DFT results

crystal, space group, case, method, N(E) within ~0.4 eV of E_F [states/eV per atom], near-E_F spin polarization [%], largest atomic spin magnetic moment [μB]
C15 TaCo2, Fd-3m, "Mo substituting for Ta, 25% Mo", PBE, 1.549, -9.03, 0.299